With r2SCAN meta-GGA, we obtain for ScMg8 (I4/mmm, #139) a bulk modulus B0 of 42 GPa.
Calculations on LaPt3S4 (Pm-3n) with r2SCAN meta-GGA yield a bulk modulus B0 of 126 GPa.